HSE06 + SOC run on Ag2SiTe3 in Cc, No. 9, holes finished: thermopower at 300 K for a doping level of 1e+18 cm⁻³ = 407 μV K⁻¹, thermopower at 300 K for a doping level of 1e+19 cm⁻³ = 228 μV K⁻¹, thermopower at 300 K for a doping level of 1e+20 cm⁻³ = 105 μV K⁻¹, thermopower at 300 K for a doping level of 1e+21 cm⁻³ = 45 μV K⁻¹
r2SCAN + SOC run on fergusonite neodymium niobate, conduction electrons finished: thermopower at 300 K for a doping level of 1e+18 cm⁻³ = -605 μV K⁻¹, thermopower at 300 K for a doping level of 1e+19 cm⁻³ = -410 μV K⁻¹, thermopower at 300 K for a doping level of 1e+20 cm⁻³ = -234 μV K⁻¹, thermopower at 300 K for a doping level of 1e+21 cm⁻³ = -101 μV K⁻¹
r2SCAN + SOC run on Y3InO6 in R-3, No. 148, holes finished: thermopower at 300 K for a doping level of 1e+18 cm⁻³ = 747 μV K⁻¹, thermopower at 300 K for a doping level of 1e+19 cm⁻³ = 549 μV K⁻¹, thermopower at 300 K for a doping level of 1e+20 cm⁻³ = 351 μV K⁻¹, thermopower at 300 K for a doping level of 1e+21 cm⁻³ = 152 μV K⁻¹
HSE06 + SOC run on double perovskite barium yttrium tantalate in Fm-3m, No. 225, holes finished: thermopower at 300 K for a doping level of 1e+18 cm⁻³ = 744 μV K⁻¹, thermopower at 300 K for a doping level of 1e+19 cm⁻³ = 546 μV K⁻¹, thermopower at 300 K for a doping level of 1e+20 cm⁻³ = 349 μV K⁻¹, thermopower at 300 K for a doping level of 1e+21 cm⁻³ = 163 μV K⁻¹
HSE06 + SOC run on Rh2O3(II)-type alumina, conduction electrons finished: thermopower at 300 K for a doping level of 1e+18 cm⁻³ = -367 μV K⁻¹, thermopower at 300 K for a doping level of 1e+19 cm⁻³ = -180 μV K⁻¹, thermopower at 300 K for a doping level of 1e+20 cm⁻³ = -52 μV K⁻¹
r2SCAN + SOC run on As2Te2S in P-1, holes (remark: The undoped crystal's own electrons and holes change the coefficient by 10 μV/K or more up to 10¹⁹ per cm³ at 600 K and up to 10²⁰ at 900 K, and the second set's often at heavier doping and lower temperature too. Those values, of which some even have their sign reversed, hang on the gap, and on giving electrons and holes the same relaxation time. r2SCAN usually makes a gap too narrow. HSE06 gives these bands a gap of 0.74 eV) finished: thermopower at 300 K for a doping level of 1e+18 cm⁻³ = 519 μV K⁻¹, thermopower at 300 K for a doping level of 1e+19 cm⁻³ = 322 μV K⁻¹, thermopower at 300 K for a doping level of 1e+20 cm⁻³ = 139 μV K⁻¹, thermopower at 300 K for a doping level of 1e+21 cm⁻³ = 39 μV K⁻¹
HSE06 + SOC run on Mg2Si5N8 in Cc, No. 9, holes finished: thermopower at 300 K for a doping level of 1e+18 cm⁻³ = 678 μV K⁻¹, thermopower at 300 K for a doping level of 1e+19 cm⁻³ = 479 μV K⁻¹, thermopower at 300 K for a doping level of 1e+20 cm⁻³ = 284 μV K⁻¹, thermopower at 300 K for a doping level of 1e+21 cm⁻³ = 106 μV K⁻¹
r2SCAN + SOC run on In5SnSb3Te in P1, holes (remark: The undoped crystal's own electrons and holes change the coefficient by 10 μV/K or more up to 10¹⁹ per cm³ at 300 K, up to 10¹⁹ at 600 K and up to 10²⁰ at 900 K, and the second set's often at heavier doping and lower temperature too. Those values, of which some even have their sign reversed, hang on the gap, and on giving electrons and holes the same relaxation time. r2SCAN usually makes a gap too narrow. HSE06 gives these bands a gap of 0.12 eV) finished: thermopower at 300 K for a doping level of 1e+18 cm⁻³ = -6 μV K⁻¹, thermopower at 300 K for a doping level of 1e+19 cm⁻³ = 200 μV K⁻¹, thermopower at 300 K for a doping level of 1e+20 cm⁻³ = 83 μV K⁻¹, thermopower at 300 K for a doping level of 1e+21 cm⁻³ = 27 μV K⁻¹
r2SCAN + SOC run on Y2ZnS4 in Pnma, electrons finished: thermopower at 300 K for a doping level of 1e+18 cm⁻³ = -534 μV K⁻¹, thermopower at 300 K for a doping level of 1e+19 cm⁻³ = -341 μV K⁻¹, thermopower at 300 K for a doping level of 1e+20 cm⁻³ = -184 μV K⁻¹, thermopower at 300 K for a doping level of 1e+21 cm⁻³ = -53 μV K⁻¹
r2SCAN + SOC run on AgGaSeS in I212121, No. 24, conduction electrons finished: thermopower at 300 K for a doping level of 1e+18 cm⁻³ = -249 μV K⁻¹, thermopower at 300 K for a doping level of 1e+19 cm⁻³ = -92 μV K⁻¹, thermopower at 300 K for a doping level of 1e+20 cm⁻³ = -25 μV K⁻¹
r2SCAN + SOC run on Zn2Ta2O7 in C2/m, electrons finished: thermopower at 300 K for a doping level of 1e+18 cm⁻³ = -545 μV K⁻¹, thermopower at 300 K for a doping level of 1e+19 cm⁻³ = -348 μV K⁻¹, thermopower at 300 K for a doping level of 1e+20 cm⁻³ = -164 μV K⁻¹, thermopower at 300 K for a doping level of 1e+21 cm⁻³ = -46 μV K⁻¹
r2SCAN + SOC run on Ba2TeSe in R-3m, No. 166, holes finished: thermopower at 300 K for a doping level of 1e+18 cm⁻³ = 438 μV K⁻¹, thermopower at 300 K for a doping level of 1e+19 cm⁻³ = 251 μV K⁻¹, thermopower at 300 K for a doping level of 1e+20 cm⁻³ = 119 μV K⁻¹, thermopower at 300 K for a doping level of 1e+21 cm⁻³ = 51 μV K⁻¹
r2SCAN + SOC run on thenardite-type silver sulfate, conduction electrons finished: thermopower at 300 K for a doping level of 1e+18 cm⁻³ = -398 μV K⁻¹, thermopower at 300 K for a doping level of 1e+19 cm⁻³ = -208 μV K⁻¹, thermopower at 300 K for a doping level of 1e+20 cm⁻³ = -66 μV K⁻¹
r2SCAN + SOC run on RbAu3Se2 in P-3m1, No. 164, conduction electrons finished: thermopower at 300 K for a doping level of 1e+18 cm⁻³ = -436 μV K⁻¹, thermopower at 300 K for a doping level of 1e+19 cm⁻³ = -242 μV K⁻¹, thermopower at 300 K for a doping level of 1e+20 cm⁻³ = -87 μV K⁻¹, thermopower at 300 K for a doping level of 1e+21 cm⁻³ = -41 μV K⁻¹
HSE06 + SOC run on Cu2CdSnSe2S2 in C2, No. 5, conduction electrons finished: thermopower at 300 K for a doping level of 1e+18 cm⁻³ = -225 μV K⁻¹, thermopower at 300 K for a doping level of 1e+19 cm⁻³ = -80 μV K⁻¹, thermopower at 300 K for a doping level of 1e+20 cm⁻³ = -24 μV K⁻¹
HSE06 + SOC run on scandium(III) telluride in P-31c, No. 163, holes finished: thermopower at 300 K for a doping level of 1e+18 cm⁻³ = 348 μV K⁻¹, thermopower at 300 K for a doping level of 1e+19 cm⁻³ = 168 μV K⁻¹, thermopower at 300 K for a doping level of 1e+20 cm⁻³ = 54 μV K⁻¹
r2SCAN + SOC run on Al2GeSe in I-42d, No. 122, conduction electrons finished: thermopower at 300 K for a doping level of 1e+18 cm⁻³ = -441 μV K⁻¹, thermopower at 300 K for a doping level of 1e+19 cm⁻³ = -250 μV K⁻¹, thermopower at 300 K for a doping level of 1e+20 cm⁻³ = -102 μV K⁻¹, thermopower at 300 K for a doping level of 1e+21 cm⁻³ = -28 μV K⁻¹
HSE06 + SOC run on Ca4AsNSe in I4mm, electrons finished: thermopower at 300 K for a doping level of 1e+18 cm⁻³ = -385 μV K⁻¹, thermopower at 300 K for a doping level of 1e+19 cm⁻³ = -197 μV K⁻¹, thermopower at 300 K for a doping level of 1e+20 cm⁻³ = -62 μV K⁻¹
HSE06 + SOC run on double perovskite strontium aluminum niobate, conduction electrons finished: thermopower at 300 K for a doping level of 1e+18 cm⁻³ = -609 μV K⁻¹, thermopower at 300 K for a doping level of 1e+19 cm⁻³ = -413 μV K⁻¹, thermopower at 300 K for a doping level of 1e+20 cm⁻³ = -227 μV K⁻¹, thermopower at 300 K for a doping level of 1e+21 cm⁻³ = -96 μV K⁻¹
r2SCAN + SOC run on BaCu2O2 in I41/amd, No. 141, conduction electrons finished: thermopower at 300 K for a doping level of 1e+18 cm⁻³ = -379 μV K⁻¹, thermopower at 300 K for a doping level of 1e+19 cm⁻³ = -190 μV K⁻¹, thermopower at 300 K for a doping level of 1e+20 cm⁻³ = -57 μV K⁻¹
HSE06 + SOC run on MgZn3S4 in P-43m, No. 215, holes finished: thermopower at 300 K for a doping level of 1e+18 cm⁻³ = 593 μV K⁻¹, thermopower at 300 K for a doping level of 1e+19 cm⁻³ = 397 μV K⁻¹, thermopower at 300 K for a doping level of 1e+20 cm⁻³ = 214 μV K⁻¹, thermopower at 300 K for a doping level of 1e+21 cm⁻³ = 77 μV K⁻¹
r2SCAN + SOC run on MgGe2O5 in C2/c, No. 15, holes finished: thermopower at 300 K for a doping level of 1e+18 cm⁻³ = 699 μV K⁻¹, thermopower at 300 K for a doping level of 1e+19 cm⁻³ = 501 μV K⁻¹, thermopower at 300 K for a doping level of 1e+20 cm⁻³ = 306 μV K⁻¹, thermopower at 300 K for a doping level of 1e+21 cm⁻³ = 134 μV K⁻¹
r2SCAN + SOC run on hexagonal barium bromide, holes finished: thermopower at 300 K for a doping level of 1e+18 cm⁻³ = 648 μV K⁻¹, thermopower at 300 K for a doping level of 1e+19 cm⁻³ = 450 μV K⁻¹, thermopower at 300 K for a doping level of 1e+20 cm⁻³ = 256 μV K⁻¹, thermopower at 300 K for a doping level of 1e+21 cm⁻³ = 91 μV K⁻¹
HSE06 + SOC run on AgBiW2O8 in C2/m, electrons finished: thermopower at 300 K for a doping level of 1e+18 cm⁻³ = -570 μV K⁻¹, thermopower at 300 K for a doping level of 1e+19 cm⁻³ = -373 μV K⁻¹, thermopower at 300 K for a doping level of 1e+20 cm⁻³ = -182 μV K⁻¹, thermopower at 300 K for a doping level of 1e+21 cm⁻³ = -49 μV K⁻¹
HSE06 hybrid DFT run on holmium phosphide in Fm-3m, No. 225, holes finished: thermopower at 300 K for a doping level of 1e+18 cm⁻³ = -5 μV K⁻¹, thermopower at 300 K for a doping level of 1e+19 cm⁻³ = -5 μV K⁻¹, thermopower at 300 K for a doping level of 1e+20 cm⁻³ = -3 μV K⁻¹, thermopower at 300 K for a doping level of 1e+21 cm⁻³ = 16 μV K⁻¹
r2SCAN + SOC run on cubic yttrium oxyfluoride in F-43m, No. 216, conduction electrons finished: thermopower at 300 K for a doping level of 1e+18 cm⁻³ = -683 μV K⁻¹, thermopower at 300 K for a doping level of 1e+19 cm⁻³ = -485 μV K⁻¹, thermopower at 300 K for a doping level of 1e+20 cm⁻³ = -289 μV K⁻¹, thermopower at 300 K for a doping level of 1e+21 cm⁻³ = -118 μV K⁻¹
HSE06 + SOC run on GeAs2Te4 in R-3m, electrons finished: thermopower at 300 K for a doping level of 1e+18 cm⁻³ = -445 μV K⁻¹, thermopower at 300 K for a doping level of 1e+19 cm⁻³ = -257 μV K⁻¹, thermopower at 300 K for a doping level of 1e+20 cm⁻³ = -101 μV K⁻¹, thermopower at 300 K for a doping level of 1e+21 cm⁻³ = -62 μV K⁻¹
HSE06 + SOC run on AgScP2S6 in P-31c, holes finished: thermopower at 300 K for a doping level of 1e+18 cm⁻³ = 740 μV K⁻¹, thermopower at 300 K for a doping level of 1e+19 cm⁻³ = 542 μV K⁻¹, thermopower at 300 K for a doping level of 1e+20 cm⁻³ = 344 μV K⁻¹, thermopower at 300 K for a doping level of 1e+21 cm⁻³ = 151 μV K⁻¹
HSE06 + SOC run on La2NCl3 in Ibam, No. 72, conduction electrons finished: thermopower at 300 K for a doping level of 1e+18 cm⁻³ = -546 μV K⁻¹, thermopower at 300 K for a doping level of 1e+19 cm⁻³ = -349 μV K⁻¹, thermopower at 300 K for a doping level of 1e+20 cm⁻³ = -164 μV K⁻¹, thermopower at 300 K for a doping level of 1e+21 cm⁻³ = -69 μV K⁻¹
r2SCAN + SOC run on Cu2CdSnTe4 in I-42m, No. 121, holes (remark: The undoped crystal's own electrons and holes change the coefficient by 10 μV/K or more up to 10¹⁹ per cm³ at 300 K, up to 10²⁰ at 600 K and up to 10²⁰ at 900 K, and the second set's often at heavier doping and lower temperature too. Those values, of which some even have their sign reversed, hang on the gap, and on giving electrons and holes the same relaxation time. r2SCAN usually makes a gap too narrow. HSE06 gives these bands a gap of 0.51 eV) finished: thermopower at 300 K for a doping level of 1e+18 cm⁻³ = -42 μV K⁻¹, thermopower at 300 K for a doping level of 1e+19 cm⁻³ = 168 μV K⁻¹, thermopower at 300 K for a doping level of 1e+20 cm⁻³ = 92 μV K⁻¹, thermopower at 300 K for a doping level of 1e+21 cm⁻³ = 33 μV K⁻¹
HSE06 + SOC run on rhombohedral perovskite mercury titanate in R-3c, No. 167, holes finished: thermopower at 300 K for a doping level of 1e+18 cm⁻³ = 632 μV K⁻¹, thermopower at 300 K for a doping level of 1e+19 cm⁻³ = 435 μV K⁻¹, thermopower at 300 K for a doping level of 1e+20 cm⁻³ = 242 μV K⁻¹, thermopower at 300 K for a doping level of 1e+21 cm⁻³ = 97 μV K⁻¹
HSE06 + SOC run on Ca5Mo2N7 in P-1, electrons finished: thermopower at 300 K for a doping level of 1e+18 cm⁻³ = -649 μV K⁻¹, thermopower at 300 K for a doping level of 1e+19 cm⁻³ = -451 μV K⁻¹, thermopower at 300 K for a doping level of 1e+20 cm⁻³ = -256 μV K⁻¹, thermopower at 300 K for a doping level of 1e+21 cm⁻³ = -81 μV K⁻¹